1. TiSn2Se6 (space group R-3), -0.5% biaxial strain in the (0001) plane: PBE+D3(BJ) density of states N(E) averaged over approximately EF ± 0.2 eV 0.416 states/eV per atom, strain-induced change in total energy 0.291 meV per atom, average in-plane normal stress (+ tensile, − compressive) -0.471 GPa
2. cubic perovskite CaMoO3 (space group Pm-3m): PBEsol+U (remark: doubtful) density of states N(E) averaged over approximately EF ± 0.2 eV 0.346 states/eV per atom
3. MnRhCd2 intermetallic (space group Fm-3m), at 4.5 GPa: LDA (VWN) density of states N(E) averaged over approximately EF ± 0.2 eV 0.599 states/eV per atom, ⟨vF⟩ 4.462 10⁵ m/s, spin polarization around the Fermi energy -31.64 %, largest on-site spin moment 3.595 μ_B
4. Bi2I2SbV (space group P-6m2): PBE density of states N(E) averaged over approximately EF ± 0.2 eV 0.778 states/eV per atom, spin polarization around the Fermi energy -5.91 %, largest on-site spin moment 2.744 μ_B